First-principles data

* ordered Mg$_{0.75}$Zn$_{0.25}$O in Pm$\bar{3}$m, at 20 GPa: LDA V/N 8.3 Å^3/atom
* barium zirconium tin oxide Ba$_2$ZrSnO$_6$ in P4/mmm: rigid-ion Morse (force field) B$_0$ 167 GPa
* InAlO3 in R3m: SevenNet-0+D3(BJ) (machine-learned potential) formation energy per atom -2.38 eV per atom
* rock-salt InN in Fm-3m, on the lattice of ZrN: MACE-MPA-0 (machine-learned potential) polycrystalline longitudinal sound velocity 6.738 km/s, shear sound speed (polycrystalline) 3.672 km/s, Debye temperature from elastic wave velocities 529.0 K; vs experiment: unstrained InN (P63mc): Debye temperature = 660 K (298 K)
* cubic GeO$_3$Ti: mBJ hole eff. mass (directional harmonic avg.) 0.508 m0
* intermetallic TiTaCoAl in Pmmm: PBE V/N 14.9 Å^3/atom
* platinum silver aluminum arsenide Pt$_2$Ag$_2$AlAs in P4mm: PBE electronic density of states near the Fermi level (within about 0.2 eV) 0.544 states/eV per atom
* Ga$_6$SSe$_2$Te$_3$, sheet, +1% biaxial strain in its plane: HSE06@PBE (remark: doubtful) electron affinity χ 3.93 eV
* LiPt4Au2Cd in Pmmm, +2.4% biaxial strain in the (001) plane: LDA cell parameter a 2.840 Å, length of lattice vector b 5.642 Å, c lattice constant 7.751 Å, mass per unit volume 17.29 g/cc, average nearest-neighbor distance ⟨d$_{NN}$⟩ 2.756 Å, shortest center-to-vertex distance in the Pt coordination polyhedron 2.730 Å
* BN, sheet: HSE06@PBE theoretical bandgap 5.64 eV
* hafnium vanadium platinum selenide HfVPtSe$_6$ in P3m1, -2% biaxial strain in the (11-20) plane: PBE+D3(BJ) electronic density of states near the Fermi level (within about 0.2 eV) 0.313 states/eV per atom, spin polarization near the Fermi level 59.56 %, max. atomic spin moment m$_s$ 1.344 Bohr magnetons, elastic strain energy 5.110 meV/atom, average in-plane normal stress (+ tensile, − compressive) -1.974 GPa
* C$_3$Ge$_3$Sn$_2$ in P3m1: PBEsol electronic density of states near the Fermi level (within about 0.2 eV) 0.186 states/eV per atom
* DyNi4As2 in P42/mnm: PBE cell parameter a 7.229 Å, c lattice constant 3.780 Å; vs experiment: a = 7.239, c = 3.76 Å (Fe4ZrSi2 type)
* ordered ZnSe$_{0.25}$S$_{0.75}$ in P$\bar{4}$3m: PBE theoretical bandgap 1.93 eV
* ordered LiCl$_{0.5}$I$_{0.5}$ in Amm2: rev-vdW-DF2 (remark: doubtful) hole eff. mass (directional harmonic avg.) 0.577 m0
* beta-N$_4$Sn$_3$, -2% biaxial strain in the (11-20) plane: LDA V/N 15.6 Å^3/atom
* AlAs$_2$In$_2$P in Imm2, +1.5% shear strain between [010] and [001]: PBEsol hole eff. mass (directional harmonic avg.) 0.112 m0, elastic strain energy 0.756 meV/atom, shearing stress (τ) 0.644 GPa
* mercury zinc oxide HgZn$_2$O$_3$ in P3m1: PBE formation energy per atom -0.97 eV per atom
* Mg4As2S in P4/mmm: PBE electronic density of states near the Fermi level (within about 0.2 eV) 0.411 states/eV per atom
* B$_2$FMnO$_4$ in P3$_2$: PBE+U cell parameter a 6.852 Å, c lattice constant 6.342 Å
* MgZn5O6 in R3: optB88-vdW formation energy per atom -1.91 eV per atom
* intermetallic TaWMoRu in F$\bar{4}$3m, +3% biaxial strain in the (001) plane, other dimensions held: PBEsol theoretical bandgap 0.00 eV
* calcium lead niobium oxide CaPbNb$_2$O$_6$ in Amm2, -3% uniaxial strain along [100]: PBEsol maximum first-shell Ca–neighbour separation r$_{max}$ 3.070 Å, average transverse strain 0.958 %
* InGa2AlO6 in Cm: SevenNet-l3i5 (machine-learned potential) (remark: without LO-TO splitting) highest Γ-point phonon frequency 730 cm⁻¹
* potassium gold sulfide KAuS$_5$ in Ibam, +1.2% shear strain between [010] and [001]: PBE (remark: doubtful: the differences between the cells may be largely numerical noise or rounding) hole eff. mass (directional harmonic avg.) 1.786 m0
* Bi$_2$SeTe$_2$, sheet: HSEsol theoretical E$_g$^dir 1.679 eV
* NaGeNO in Pca21: PBE theoretical E$_g$^dir 3.030 eV
* Ag$_3$O$_9$Sb$_2$Ta in P$\bar{3}$m1: r2SCAN theoretical E$_g$^dir 2.025 eV
* MgO$_3$Si in C2/m, +4.5% biaxial strain in the (001) plane, other dimensions held: PBEsol hole eff. mass (directional harmonic avg.) 2.992 m0, elastic strain energy 35.81 meV/atom, average in-plane normal stress (+ tensile, − compressive) 11.60 GPa
* ordered Al$_{0.5}$In$_{1.5}$O$_3$ in Cm: MACE-MPA-0 (machine-learned potential) (remark: without LO-TO splitting) highest Γ-point phonon frequency 671 cm⁻¹
* tantalum titanium silicide TaTiSi$_2$ in P2$_1$/m: PBE mass per unit volume 7.821 g/cc, average nearest-neighbor distance ⟨d$_{NN}$⟩ 2.498 Å, cell parameter a 5.018 Å, length of lattice vector b 3.713 Å, c lattice constant 6.496 Å, β (conventional cell) 90.10 °
* dolomite-type B$_2$BaO$_6$Ti in R$\bar{3}$: PBEsol theoretical E$_g$^dir 2.596 eV